Computed values

layered hexagonal (held flat) ZnO with Sc on 8.33% of the cation sites and compensating vacancies on 4.17% of the cation sites, stress-free, one quasi-random Zn42Sc4O48 cell by PBEsol -> unit-cell parameter a 3.424 Å, lattice constant c 4.492 Å
Be-doped layered hexagonal Zn₀.₆₇Mg₀.₃₃O (4.17% of cation sites, layers held flat), relaxed lattice parameters and positions (zero stress), one Zn₃₀Mg₁₆Be₂O₄₈ SQS, no configurational averaging by r²SCAN+rVV10 (remark: not checked against measurements) -> unit-cell parameter a 3.404 Å, lattice constant c 4.360 Å
perovskite BaTiO₃:Y,Al (2 Y_Ba + 2 Al_Ti per 8 f.u.), one fully relaxed SQS supercell, Cm symmetry, apc ≤ bpc ≤ cpc by LDA (remark: not checked against measurements) -> cell parameter a 3.869 Å, b-axis length 3.869 Å, lattice parameter c 3.929 Å, V/Z 58.81 Å3, average bond angle at the anions bridging octahedra 172.0 degrees, largest deviation of α, β or γ from 90° 0.2 degrees
AlN:Mg (layered hexagonal, planarity enforced, Mg = 18.8% of cations, compensating V_N = 6.25% of N sites), relaxed lattice parameters and positions (zero stress), one Al₃₉Mg₉N₄₅ SQS, no configurational averaging by r2SCAN (remark: not checked against measurements) -> unit-cell parameter a 3.358 Å, lattice constant c 4.172 Å